Computed values

wurtzite gallium nitride, (Mn(Ga)–Cd(Ga)) defect complex, charge 0, spin 3/2, about Cs symmetry, nucleus: Ga with 4 N at 1.93 to 1.96 Å, 3.21 Å from the atom with the most spin, mean of 2 alike
functional: r2SCAN on HSE06 geometries
remark: the isotropic part lacks core polarization; in a test radical the isotropic part was over 25% off the all-electron value
isotropic hyperfine parameter a(⁶⁹Ga): 36.5 MHz
dipolar hyperfine coupling T(⁶⁹Ga) (A∥ = A_iso + 2T): 2.13 MHz

beta-gallium(III) oxide, As(Ga), charge +1, spin 1/2, on the Ga site with 4 O at a mean 1.84 Å, about Cs symmetry, nucleus: Ga with 6 O at 1.93 to 2.07 Å, 3.35 Å from the atom with the most spin, mean of 2 alike
functional: PBEsol on HSE06 geometries
remark: this charge is never the stable one; the isotropic part lacks core polarization
isotropic hyperfine parameter a(⁶⁹Ga): 59.1 MHz
dipolar hyperfine coupling T(⁶⁹Ga) (A∥ = A_iso + 2T): 2.75 MHz

zinc-blende GaP [F-43m], Zr on Ga's site, charge -1, spin 1, about Td symmetry, nucleus: Ga with 4 P at 2.35 to 2.36 Å, 7.72 Å from the atom with the most spin, mean of 12 alike
functional: r2SCAN on HSE06 geometries
remark: the isotropic part lacks core polarization; in a test radical the isotropic part was over 25% off the all-electron value
isotropic hyperfine parameter a(⁶⁹Ga): 5.37 MHz
dipolar hyperfine coupling T(⁶⁹Ga) (A∥ = A_iso + 2T): 0.20 MHz

zinc-blende gallium arsenide [F-43m], (V(As)–Mg(Ga)) defect complex, charge +1, spin 1/2, about C3v symmetry, nucleus: Ga with 4 As at 2.47 to 2.49 Å, 3.82 Å from the atom with the most spin, mean of 3 alike
functional: r2SCAN on HSE06 geometries
remark: this charge is never the stable one; not fully relaxed; the isotropic part lacks core polarization; in a test radical the isotropic part was over 25% off the all-electron value
isotropic hyperfine parameter a(⁶⁹Ga): 13.5 MHz
dipolar hyperfine coupling T(⁶⁹Ga) (A∥ = A_iso + 2T): 1.64 MHz